Simulation summary

Calculations on Sc migration by the vacancy mechanism in RuSi [Pm-3m] (on Si's site, paired with a vacancy of Si) with optB86b-vdW on r2SCAN geometries (remark: the same calculation in r2SCAN missed its lab check) yield a diffusion activation energy at constant vacancy concentration of 3.19 eV.

Calculations on Sc on Zr's site in monoclinic ZrO2 [P21/c] (charge 0, spin 1/2, about C1 symmetry, nucleus: Zr with 7 O at 2.05 to 2.26 Å, 2.26 Å from the atom with the most spin) with DD-PBE0 on HSE06 geometries (remark: a lower, rearranged state exists; the isotropic part is numerically unsure by about 3 MHz; the isotropic part lacks core polarization) yield an isotropic ⁹¹Zr HFCC of 8.06 MHz.

With HISS, we obtain for an O vacancy near the interface of HfO2 on GaAs(110) (0.8 Å into the amorphous HfO2 from interface 1, the upper (110) face of GaAs against HfO2, at a site bonded to 1 Ga + 2 Hf) (remark: one site in one model; the glass itself may hold the carrier; not converged with the cell's size; the same calculation in HSE06 missed its lab check) an energy of the 0/-2 transition level relative to the valence-band edge of GaAs of 1.33 eV.

With detailed balance with unit sticking on r2SCAN+rVV10//rev-vdW-DF2, we obtain for the H2/Ir(100) adsorption system (remark: the same calculation in rev-vdW-DF2 missed its lab check on binding energies; some starts fell apart, so it may be short-lived) a log10 of the desorption rate constant in s⁻¹ at 200 °C of 11.5, a log10 of the desorption rate constant in s⁻¹ at 300 °C of 11.5 and a log10 of the desorption rate constant in s⁻¹ at 400 °C of 11.4.

Calculations on a substitutional Sr impurity at the Ga site in AlGa3P4 [P-43m, #215] (atomically ordered alloy) with r2SCAN yield a Q_Bader(Sr), q = +1 of 1.44 e, a Q_Bader(Sr), q = 0 of 1.41 e and a Q_Bader(Sr), q = -1 of 1.40 e.

With a mean-field microkinetic model on r2SCAN+rVV10//rev-vdW-DF2 (worse than guessing on published processes), we obtain for thermally activated atomic layer deposition of Mo5Si3 on the Si termination of Mo5Si3(110) by successive exposures to Mo[N(CH3)2]4, SiCl4 and then H2 (doses: 10 Pa for 2 s then 100 Pa for 10 s then 100 Pa for 10 s, with 5 s purges) (remark: this model missed its lab check; growth from the precursor alone may be false; the model has no sink for the precursor's carbon, so any that stays limits growth; no growth of Mo5Si3, with solid C favoured; that may be false, as this functional puts deposition too far uphill) a net number of Mo atoms deposited per unit area per cycle at 200 °C of 0.12 atoms/nm² and a net number of Si atoms deposited per unit area per cycle at 200 °C of 0.00 atoms/nm².

With RPBE//rev-vdW-DF2, we obtain for adsorbed CH3CH(CH3)OH on Ru(0001) (cyclopentadienyl precoverage 1.9 nm⁻²) (cell cross-section 1.59 nm^2) (remark: the same calculation in rev-vdW-DF2 missed its lab check on clean surfaces; the clean surface's cell may differ in width) an adsorption energy relative to that on the clean surface (positive = destabilized) of 0.31 eV.

With optB88-vdW//rev-vdW-DF2, we obtain for the reaction Mo(CH2CHCH2)Cp(CO)2* → MoCp(CO)2* + CH2CHCH2* on Mo(321) precovered with 10.8 NH per nm² (1.67 nm² cell) (remark: the same calculation in rev-vdW-DF2 missed its lab check on clean surfaces' barriers; the clean surface was searched harder than the layer; only an estimate, as no saddle converged; it binds differently on the clean surface; the clean surface's value is doubtful) a transition-state destabilization relative to the clean surface, both energies referenced to the gas (positive = less stable) of 4.97 eV.

With PBEsol on r2SCAN geometries, we obtain for Cr diffusion via vacancies in rhodium aluminide [Pm-3m, #221] (replacing rhodium, with a rhodium-site vacancy as its partner) (remark: the same calculation in r2SCAN missed its lab check; an upper bound) a diffusion activation energy at constant vacancy concentration of 3.48 eV.

Calculations on gaseous VCp (name: (cyclopentadienyl)vanadium) with G0W0@ωB97X-D3(BJ)//ωB97X-D3(BJ) (remark: not checked against measurements) yield an ionization energy of occupied level 7, counted from the highest, degenerate levels grouped of 13.7 eV, an ionization energy of occupied level 8, counted from the highest, degenerate levels grouped of 14.2 eV, an ionization energy of occupied level 9, counted from the highest, degenerate levels grouped of 18.0 eV, an ionization energy of occupied level 10, counted from the highest, degenerate levels grouped of 18.4 eV, an ionization energy of occupied level 11, counted from the highest, degenerate levels grouped of 22.9 eV and an ionization energy of occupied level 12, counted from the highest, degenerate levels grouped of 27.4 eV.

With r2SCAN+rVV10, we obtain for the band of the Ge-N stretch of N bonded to two C and Ge (one mode per cell) at the reacting site after the step Hf(NMe2)4 → Hf(NMe2)3* + NMe2* on p(2×2) asymmetric-dimer phase of bare Ge(100) (supercell cross-section 1.3 nm²) (remark: not checked against measurements; the product may have lower forms) an IR band intensity per simulation cell (electric field along the surface normal) of 0.1 km/mol.

Calculations on decohesion at a (111) layer of lead atoms substituting for rhodium in rhodium [Fm-3m, #225] (Γ_Pb = 4.0 nm⁻² (1 per 4 primitive 2D cells), cell charge q = 0, cleaved between atomic planes spaced by 2.19 Å) with r2SCAN+rVV10 on r2SCAN geometries (remark: not checked against measurements; r2SCAN probably overstates the clean faces' magnetism) yield a W_sep(with Pb) − W_sep(pure) per Pb atom for rigid cleavage of -1.55 eV, a critical stress σc for rigid cleavage, estimated at the r²SCAN peak-stress opening of 29.7 GPa and a relative change in peak traction compared with the pure crystal, estimated at the r2SCAN peak opening of -20.0 %.

Calculations on a freestanding [110]-oriented nanowire, 1.35 nm in diameter, of cobalt monosilicide [P213, #198] (84-atom Co42Si42 repeat unit, axial transport at 300 K) with r2SCAN (remark: not checked against measurements; magnetic here, unlike the bulk, perhaps spuriously; very sensitive to the Fermi level) yield a G_ball of 0.907 G₀, a ballistic electrical conductance divided by cross-section area of 0.0493 ×10¹⁵ S/m², a ratio of ballistic conductance per cross-sectional area to that of the bulk of 0.748, a bulk-normalized conductivity (CRTA, same τ as bulk) of 0.498 and a majority-spin fraction of the ballistic conductance of 92 %.

Calculations on Sn at the Σ3 (112)[1-10] symmetric tilt grain boundary in bcc W (one solute atom per 0.74 nm²) with RPBE (remark: the same calculation in r2SCAN missed its lab check) yield a minimum segregation energy over all sites, relative to a substitutional site in bulk W (negative if bound) of -0.42 eV.

With ωB97M-V//r2SCAN+rVV10, we obtain for the reaction Hf(NH2)3* + F* → Hf vacancy + HfF(NH2)3(g) at a top Hf atom (originally bonded to 6 F) on (100) HfF4 surface (1.52 nm^2 surface supercell) (remark: not checked against measurements) an energy to desorb the etch product of 4.80 eV.

Calculations on the first transition state in the aqueous cleavage of the Ge-Si bond of GeH-Si at a corner of a ten-atom cage cut from silicon and capped with H, as on a (111) face, with Si elsewhere (a cluster model of SiGe) by OH⁻ (3 further explicit waters, etchant at 1 mol/L, direct path with no adduct; at this point: Ge-O forms and Ge-Si breaks) with ωB97M-V/SMD//B3LYP-D4 yield a Wiberg bond index of the Ge–Si bond to the leaving group of 0.83, an IAO partial charge of the central Ge of 0.10 e, a net atomic charge of the leaving Si from IAO population analysis of 0.11 e and a Wiberg bond index of the forming Ge–O bond of 0.19.

Calculations on the aqueous-phase ligand substitution [Ba(H2O)9]²⁺ + HPO4²⁻ → [Ba(HPO4)(H2O)7] + 2 H2O (ligand, in any protonation state: phosphate) with PBE0-D3(BJ)/SMD//B3LYP-D4 with no outer waters (remark: the same calculation in ωB97M-V/SMD missed its lab check; the method's mean absolute error on like measurements is 10.0 log units) yield a log10 of the association constant at 25 °C of 9.7.

With rev-vdW-DF2, we obtain for the band of the antisymmetric Si-C stretch of CH3 bonded to Si (mixed with the rock of CH3 bonded to Si; one mode per cell) at the reacting site after the step O-H* + SiMe3(NMe2) → O-SiMe3* + HNMe2 on α-quartz SiO2(10-10) surface with 7.6 vicinal silanols/nm² (supercell cross-section 1.3 nm²) (remark: such values missed their lab check in r2SCAN+rVV10; the product may have lower forms; less sure, as it couples to atoms that were held) a vibrational frequency in the harmonic approximation of 679 cm⁻¹.

With rev-vdW-DF2, we obtain for an ordered monolayer of the carboxylic acid C7HF5O2 (R-COOH → RCOO* + ½ H2, R = pentafluorophenyl) on bare Ni(111) surface (packing density 3.85 molecules/nm², 2 per supercell) (remark: this kind of calculation missed its lab check) a molecular layer thickness, taken as the vertical distance from the uncoated surface's top atom to the layer's top atom, H not counted of 8.0 Å.

With r2SCAN, we obtain for the O atom (of those within 4 Å) whose 1s level changes most at an O vacancy holding one H (charge -1; with two electrons trapped on metals) in amorphous gallium-zinc oxide (5:1 Ga:Zn) (remark: such values missed their lab check; a learned potential made the glass; some sites include a lasting rearrangement of the glass) a mean magnitude of the nuclear quadrupole coupling constant C_Q of ¹⁷O over the 15 sites bonded to 3 Ga of 5.07 MHz.

Calculations on the gas-phase ligand exchange Hf(CH3)2Cl2 + Al(CH3)3 → Hf(CH3)3Cl + Al(CH3)2Cl with collision-limit rate theory on PW6B95-D3(BJ)//ωB97X-D3(BJ) (remark: not checked against measurements; no saddle was found, and the real rate may be far lower; a second search found a slower path, over a saddle) yield a log10 of the upper-bound bimolecular rate constant in cm³/(molecule·s) at 100 °C (high-pressure limit) of -13.7, a log10 of the upper-bound bimolecular rate constant in cm³/(molecule·s) at 200 °C (high-pressure limit) of -12.6, a log10 of the upper-bound bimolecular rate constant in cm³/(molecule·s) at 300 °C (high-pressure limit) of -11.8 and a log10 of the upper-bound bimolecular rate constant in cm³/(molecule·s) at 400 °C (high-pressure limit) of -11.3.

Calculations on the reaction SiICH3* → CH3* + SiI* on Si-terminated HfSi(210) (axes b < c < a) with optB88-vdW//rev-vdW-DF2 (remark: not checked against measurements) yield a reaction energy for separately adsorbed reactants and products of 0.76 eV.

With LAK with a full core hole on r2SCAN geometries, we obtain for an O atom (neighbours Ga at 1.82 Å (which has 4 O), Zn at 1.95 Å (4 O), In at 2.11 Å (5 O)) in amorphous multicomponent oxide with In, Ga and Zn cations in a mole ratio of 1:1:2 (melt-quench model no. 5, without defects, 1 eV smearing, energy calibration from the experimental ZnO peak position) (remark: not checked against measurements; a learned potential made the glass) a σ_peak (O K-edge absorption, 1st of 3 peaks) of 0.94 Mb, an O K-edge absorption cross section at the 2nd of 3 peaks of 0.88 Mb and an O K-edge XANES peak cross-section (peak 3 of 3) of 0.38 Mb.

With optB88-vdW//rev-vdW-DF2, we obtain for Al(CH3CH(CH2)CH3)2(CH3O) adsorbed on Al-terminated D023-ZrAl3(110) (remark: the same calculation in rev-vdW-DF2 missed its lab check on binding energies; some starts fell apart, so it may be short-lived) a free energy of adsorption with harmonic vibrational contributions at 200 °C and 10 Pa of -0.72 eV, a free energy of adsorption with harmonic vibrational contributions at 300 °C and 10 Pa of -0.40 eV and a free energy of adsorption with harmonic vibrational contributions at 400 °C and 10 Pa of -0.09 eV.